r2SCAN run on trigonal Sr₇ClF₁₃ (P3) finished: net magnetic moment μ = 0.00 Bohr magnetons per atom
r2SCAN+rVV10 run on cubic zirconium sulfide Zr₃S₄ (Pm-3m) finished: net magnetic moment μ = 0.00 Bohr magnetons per atom
r2SCAN run on orthorhombic lead bismuth tantalum oxide PbBi₂Ta₂O₉ (Fmm2) finished: net magnetic moment μ = 0.00 Bohr magnetons per atom
r2SCAN run on cubic Li₂CuAl intermetallic (F-43m) finished: net magnetic moment μ = 0.00 Bohr magnetons per atom
r2SCAN run on NaZnBi (P4/nmm) finished: net magnetic moment μ = 0.00 Bohr magnetons per atom
r2SCAN+rVV10 run on orthorhombic YTe₂S (Cmcm) finished: net magnetic moment μ = 0.00 Bohr magnetons per atom
r2SCAN run on orthorhombic cesium tantalum tungsten oxide CsTaWO₆ (Ima2) finished: net magnetic moment μ = 0.00 Bohr magnetons per atom
r2SCAN run on tetragonal Ti₂In₅ intermetallic (P4/mbm) finished: net magnetic moment μ = 0.00 Bohr magnetons per atom